Q: What does SCAN give for SrNiCu2 [R-3m]?
A: The density of states within about 0.2 eV of the Fermi level is 0.461 states/eV per atom and the mean Fermi velocity is 5.284 10⁵ m/s.

Task: estimate the vdW-DF-cx result for Y<sub>2</sub>Co<sub>2</sub>RhGe [#12].
Answer: density of states within about 0.2 eV of the Fermi level 0.858 states/eV per atom

Task: estimate the r2SCAN result for Y<sub>2</sub>PtZn [#38].
Answer: density of states within about 0.2 eV of the Fermi level 0.753 states/eV per atom, mean Fermi velocity 3.377 10⁵ m/s, Drude plasma energy (mean over directions) 3.612 eV and resistivity times mean free path, ρλ (mean over directions) 16.27 10⁻¹⁶ Ω m²

Task: estimate the PBEsol result for MgSm3Y2 [P4/mmm, #123].
Answer: density of states within about 0.2 eV of the Fermi level 5.019 states/eV per atom, spin polarisation near the Fermi level 74.20 % and largest spin moment on one atom 5.909 μB

Task: estimate the BLYP result for TaTiSi [#63].
Answer: density of states within about 0.2 eV of the Fermi level 0.850 states/eV per atom

Task: estimate the r2SCAN result for AuSnSb [#216].
Answer: density of states within about 0.2 eV of the Fermi level 0.333 states/eV per atom and mean Fermi velocity 6.211 10⁵ m/s

Task: estimate the PBEsol result for SrLaIr<sub>4</sub>Ge<sub>4</sub> [#65].
Answer: density of states within about 0.2 eV of the Fermi level 0.355 states/eV per atom, shear modulus (Hill average) 80.87 GPa, Young's modulus (Hill average) 201.7 GPa, Poisson's ratio (Hill average) 0.247, longitudinal speed of sound in a polycrystal 4.552 km/s and transverse speed of sound in a polycrystal 2.638 km/s

Q: What does SOGGA11 give for BaCaCuIn [R3m] (remark: doubtful: it relaxed to a cell whose proportions differ from the given one's by over 8%)?
A: The density of states within about 0.2 eV of the Fermi level is 0.765 states/eV per atom and the mean Fermi velocity is 3.207 10⁵ m/s.

Q: What does rev-vdW-DF2 give for WZr<sub>2</sub>TiN<sub>4</sub> [#25]?
A: The density of states within about 0.2 eV of the Fermi level is 0.405 states/eV per atom.

Q: What does HSE06 give for Mg6AlSn [Amm2] (remark: doubtful: the k-mesh, or the interpolation on it, may be too coarse)?
A: The density of states within about 0.2 eV of the Fermi level is 0.344 states/eV per atom.

Q: What does r2SCAN+rVV10 give for BaZrN<sub>2</sub> [#166]?
A: The density of states within about 0.2 eV of the Fermi level is 0.085 states/eV per atom.

Q: What does HSE06 give for YFe<sub>2</sub>Ga<sub>2</sub>C [#123] (biaxially strained by -3% in the (001) plane)?
A: The density of states within about 0.2 eV of the Fermi level is 0.290 states/eV per atom, the energy relative to the unstrained cell is 34.66 meV/atom and the mean in-plane stress, positive in tension is -14.50 GPa.

Task: estimate the mBEEF result for Al<sub>2</sub>RuGa<sub>3</sub> [#166] (in the unit cell of Mg<sub>2</sub>RuGa<sub>3</sub>).
Answer: density of states within about 0.2 eV of the Fermi level 0.520 states/eV per atom

Q: What does PBEsol give for RuRh2Pt [I-4m2] (+1.5% uniaxial strain along [001], other dimensions held)?
A: The density of states within about 0.2 eV of the Fermi level is 1.201 states/eV per atom, the mean Fermi velocity is 4.434 10⁵ m/s, the energy relative to the unstrained cell is 4.512 meV/atom and the uniaxial stress, positive in tension is 6.862 GPa.

Q: What does LDA give for MoCu2Al [P63/mmc]?
A: The density of states within about 0.2 eV of the Fermi level is 1.147 states/eV per atom, the spin polarisation near the Fermi level is 2.35 % and the largest spin moment on one atom is 0.072 μB.

Task: estimate the LAK result for LaNi<sub>4</sub>Si [#65].
Answer: density of states within about 0.2 eV of the Fermi level 0.585 states/eV per atom